LAK on r2SCAN geometries run on amorphous InGaZnO4 of low density (5.24 g/cm³), In atom (bonded to 5 O; 2.60 Å from the defect) at an O vacancy holding two H (charge 0; as two H on metals; the missing O was bonded to 2 Ga and 2 Zn; nearest metals Ga at 1.8 Å, Zn at 2.1 Å, Ga at 2.7 Å, Zn at 2.7 Å and Zn at 3.6 Å) (remark: such values missed their lab check, which had only other elements; a learned potential made the glass; includes a lasting rearrangement of the glass; the sign means little, as η is near 1) finished: quadrupole coupling C_Q of ¹¹⁵In = 230 MHz